Simulation summary

TiMo in No. 166, at 6 GPa
functional: PBE
average DOS within approximately ±0.2 eV of the Fermi level: 1.218 states/eV per atom
average v$_F$: 4.236 10⁵ m/s

SbTaBi$_2$I$_2$ in No. 187
functional: PBE+D3(BJ)
average DOS within approximately ±0.2 eV of the Fermi level: 0.666 states/eV per atom

Ag$_5$CuSn$_2$ in No. 25, -3% biaxial strain in the (010) plane
functional: r2SCAN
average DOS within approximately ±0.2 eV of the Fermi level: 0.261 states/eV per atom

HfVS$_4$, isolated sheet, -0.8% uniaxial strain in its plane, at right angles to a shortest lattice vector
functional: PBE
average DOS within approximately ±0.2 eV of the Fermi level: 0.494 states/eV per atom
spin polarization ratio near the Fermi energy: 94.61 %
highest spin moment of any atom: 1.033 Bohr magnetons
strain energy E$_s$: 0.578 meV/atom
uniaxial stress as force per unit width (positive for tension): -0.570 N/m

Co$_2$Pd$_2$Mn in No. 160, +2.4% biaxial strain in the (0001) plane, other dimensions held
functional: PBEsol
remark: doubtful
average DOS within approximately ±0.2 eV of the Fermi level: 0.975 states/eV per atom
highest spin moment of any atom: 3.438 Bohr magnetons
strain energy E$_s$: 18.04 meV/atom

ZrMnAuIn in No. 99, +2% biaxial strain in the (110) plane
functional: PBE
average DOS within approximately ±0.2 eV of the Fermi level: 0.789 states/eV per atom
average v$_F$: 3.352 10⁵ m/s
spin polarization ratio near the Fermi energy: -47.91 %
highest spin moment of any atom: 3.267 Bohr magnetons
average in-plane stress (tensile positive): 2.996 GPa

GeScSbTe$_4$ in No. 160, -0.8% biaxial strain in the (0001) plane
functional: rev-vdW-DF2
remark: doubtful
average DOS within approximately ±0.2 eV of the Fermi level: 0.085 states/eV per atom

RuCoNiSi$_6$ in No. 156, +1.5% shear strain between [11-20] and [0001]
functional: PBEsol
average DOS within approximately ±0.2 eV of the Fermi level: 0.351 states/eV per atom
strain energy E$_s$: 0.481 meV/atom
stress in shear: 0.792 GPa